Calculated properties

tetragonal Hf8Rh2AgAu [I4/mmm, #139], under biaxial strain of -2% in the (110) plane by DFT-LDA => density of states within about 0.4 eV of the Fermi energy 0.619 states/eV per atom
orthorhombic InGeGaSe3 [Fmm2, #42] by GGA-PBEsol => density of states within about 0.4 eV of the Fermi energy 0.324 states/eV per atom, maximum zone-centre phonon frequency ω_max of the modelled cell 176.0 cm^-1
orthorhombic WGe5C6 [C222, #21], under 6 GPa pressure by r²SCAN+SOC => density of states within about 0.4 eV of the Fermi energy 0.306 states/eV per atom
monoclinic SbTe3Se2 [Pm, #6] by DFT-LDA => density of states within about 0.4 eV of the Fermi energy 0.428 states/eV per atom, maximum zone-centre phonon frequency ω_max of the modelled cell 162.6 cm^-1
orthorhombic TaNbCo4B4 [Cmmm, #65] by optB86b-vdW => density of states within about 0.4 eV of the Fermi energy 0.621 states/eV per atom, mixing enthalpy with respect to I4/mmm NbCo2B2 and I4/mmm TaCo2B2 -0.237 meV atom⁻¹
orthorhombic BaMnSnSb [Cmcm, #63] by DFT-LDA => density of states within about 0.4 eV of the Fermi energy 0.766 states/eV per atom, spin polarization near the Fermi level -33.06 %, largest on-site spin moment 3.441 Bohr magnetons
trigonal Mn9Co2Pt [P-3m1, #164] by DFT-LDA => density of states within about 0.4 eV of the Fermi energy 1.359 states/eV per atom
tetragonal Mg2HfZr3In6 [I4mm, #107] by r²SCAN => density of states within about 0.4 eV of the Fermi energy 0.492 states/eV per atom, maximum zone-centre phonon frequency ω_max of the modelled cell 228.4 cm^-1
rhombohedral Ag5Sn [R32, #155] by HSE => density of states within about 0.4 eV of the Fermi energy 0.243 states/eV per atom, maximum zone-centre phonon frequency ω_max of the modelled cell 152.2 cm^-1
NbIr3 [Pm-3m] by r²SCAN => density of states within about 0.4 eV of the Fermi energy 0.378 states/eV per atom
tetragonal Mg2InBi [P4/mmm, #123] by optPBE-vdW => density of states within about 0.4 eV of the Fermi energy 0.386 states/eV per atom
SrCu2O3 [Pmmn], -1.5% uniaxial strain along [001] by GGA-PBEsol => density of states within about 0.4 eV of the Fermi energy 0.302 states/eV per atom, total energy per atom referenced to zero strain 0.945 meV atom⁻¹, uniaxial stress σ (positive in tension) -1.515 GPa
MgCd2Ir2Ag [I4mm] by revTPSS => density of states within about 0.4 eV of the Fermi energy 0.483 states/eV per atom
monoclinic V2Pd8NiRu [C2/m, #12], [010] axis strained uniaxially by +2.4% by r²SCAN+SOC => density of states within about 0.4 eV of the Fermi energy 1.066 states/eV per atom
hexagonal NbV3Au3 [P6mm, #183] by GGA-PBEsol (remark: not the ground state; doubtful) => density of states within about 0.4 eV of the Fermi energy 1.268 states/eV per atom, maximum zone-centre phonon frequency ω_max of the modelled cell 284.8 cm^-1
orthorhombic NbVN2 [Pmm2, #25], 2/2 SL by r²SCAN => density of states within about 0.4 eV of the Fermi energy 0.185 states/eV per atom
monoclinic In2PSb [C2/m, #12] by DFT-LDA => density of states within about 0.4 eV of the Fermi energy 0.451 states/eV per atom
L10 PtPd [P4/mmm], on the lattice of MnPd by DFT-LDA => density of states within about 0.4 eV of the Fermi energy 1.119 states/eV per atom
monoclinic Nb6AlIn2C3 [Cm, #8] by BEEF-vdW => density of states within about 0.4 eV of the Fermi energy 0.400 states/eV per atom, mixing enthalpy with respect to R3m Nb2InC and R3m Nb2AlC 11.49 meV atom⁻¹
monoclinic Sc2Mn3Sn [C2/m, #12] by HISS => density of states within about 0.4 eV of the Fermi energy 0.436 states/eV per atom, spin polarization near the Fermi level -39.05 %, largest on-site spin moment 4.312 Bohr magnetons
B2 VRu [Pm-3m, #221] by r²SCAN => density of states within about 0.4 eV of the Fermi energy 1.565 states/eV per atom
magnetite (Fe3O4) by DFT-LDA => density of states within about 0.4 eV of the Fermi energy 1.188 states/eV per atom, spin polarization near the Fermi level -65.84 %, largest on-site spin moment 3.175 Bohr magnetons; vs measured: ordered moment 3.82 μB (for Fe, A site, polarized neutron diffraction)
monoclinic Sc2MoAl2Ga [C2/m, #12] by DFT-LDA => density of states within about 0.4 eV of the Fermi energy 0.709 states/eV per atom, maximum zone-centre phonon frequency ω_max of the modelled cell 444.6 cm^-1
orthorhombic Al2TaNbSe8 [Immm, #71] by HISS+SOC => density of states within about 0.4 eV of the Fermi energy 0.112 states/eV per atom